## cubic ZnCd$_3$O$_4$ (P$\bar{4}$3m), Mg incorporated on the Zn sublattice (Mg$_{\mathrm{Zn}}$), sublattice concentration 1/4
DFT-r2SCAN results
unit-cell edge length a: 4.954 Å
doped-site bond distance d$_{avg}$, averaged over the 4 nearest neighbours: 1.977 Å
relative change in mean atomic volume: -0.011 %

## MnFe3 (Cmmm), (010) surface, 5.9 Å film
DFT-PBEsol results
remark: doubtful
surface energy γ: 3.00 J/m^2

## cubic palladium monosilicide (PdSi) (P2$_1$3), (001) slab, t$_{film}$ = 4.9 Å
DFT-PBE results
average nearest-neighbor distance ⟨d$_{NN}$⟩: 2.494 Å
slab thickness between the outermost nuclei: 3.057 Å
minimum interatomic distance: 2.472 Å

## rutile-type silicon dioxide(110), t$_{film}$ = 8.9 Å
BKS (force field) results
surface energy γ: 2.99 J/m^2
experimental value: SiO2 (amorphous, fused silica): mean surface energy = 0.3 J/m² (approximate, solid-vapour)

## tetragonal palladium(II) sulfide, Au incorporated on the Pd sublattice (Au$_{\mathrm{Pd}}$) (site 3 of 3), dopant: Au, 6.25%
DFT-PBE results
unit-cell edge length a: 6.531 Å
c lattice constant: 6.670 Å
doped-site bond distance d$_{avg}$, averaged over the 4 nearest neighbours: 2.396 Å
relative change in mean atomic volume: 0.750 %

## orthorhombic antimony(III) selenide (Sb$_2$Se$_3$) (Pnma), free-standing 2D crystal, 1-layer slab
PBE+D3(BJ) results
EA: 4.36 eV
experimental value: Sb2Se3 (Pnma): electron affinity = 4.15 eV

## double perovskite K$_2$NaAlH$_6$
DFT-r2SCAN results
heat of formation: -0.34 eV atom⁻¹

## rhombohedral GaAlPSb(11$\bar{2}$0) (R3m), t$_{film}$ = 8.3 Å
DFT (LDA) results
EA: 4.19 eV

## tetragonal Mo$_3$WGe$_4$Si$_4$ (I4mm)
AM05 results
remark: doubtful: it includes the strain energy of another functional's geometry
mixing energy relative to WGeSi and MoGeSi in the I4mm structure: -1.092 meV/atom

## monoclinic ZrSnSSe$_3$ (Cm)
PBE+D3(BJ) results
m$_h$* (harmonic average over directions): 0.393 mₑ

## InAlS3 (R-3), neutral In vacancy, 30-atom cell
PBE0 results
calculated max. energy gap near E$_F$: 1.467 eV
calculated E$_{LUMO}$ − E$_{HOMO}$: 0.000 eV
total magnetic moment per cell: 3 Bohr magnetons
largest single-site spin moment (m$_{max}$): 0.405 Bohr magnetons

## orthorhombic PdNiGe$_2$(100) (Pmn2$_1$), t$_{film}$ = 3.5 Å
DFT-PBEsol results
E$_{vac}$ − E$_F$: 4.87 eV